Simulation summary

According to DFT (PBEsol), ZrNbN2 [C2/m, #12] has an enthalpy of formation of -1.6 eV/atom.